- a stack of WS2, MoS2 and WS2 (bottom to top) in AbA BcB AbA stacking, sites lettered from the bottom, anions in capitals, strained to a common lattice: r2SCAN+rVV10 (remark: not checked against measurements) sheet density of electrons donated by layer 1 to layer 2 above 2.59 ×10¹² cm⁻², sheet density of electrons donated by layer 2 to layer 3 above -2.59 ×10¹² cm⁻²